DFT results

r²SCAN+rVV10 run on non-crystalline B2O3–SiO2–Al2O3 (27 mol% B2O3, 54 mol% SiO2, 19 mol% Al2O3) (remark: a learned potential made the glass) finished: harmonic vibrational heat capacity per unit mass at 100 K = 0.291 J g⁻¹ K⁻¹, harmonic vibrational heat capacity per unit mass at 150 K = 0.447 J g⁻¹ K⁻¹, harmonic vibrational heat capacity per unit mass at 200 K = 0.582 J g⁻¹ K⁻¹, harmonic vibrational heat capacity per unit mass at 250 K = 0.698 J g⁻¹ K⁻¹, harmonic vibrational heat capacity per unit mass at room temperature = 0.796 J g⁻¹ K⁻¹, harmonic vibrational heat capacity per unit mass at 400 K = 0.949 J g⁻¹ K⁻¹
r²SCAN+rVV10 run on non-crystalline Al2O3–MgO (83.5 mol% Al2O3, 16.5 mol% MgO) (remark: a learned potential made the glass; this method failed its lab check; its conductivities tend to be low) finished: AF thermal conductivity at 600 K = 1.93 W m-1 K-1